Calculated properties

[r²SCAN] ZnHfN₂ [P3m1], neutral Hf vacancy defect (VHf), Hf-rich: defect formation energy = 10.43 eV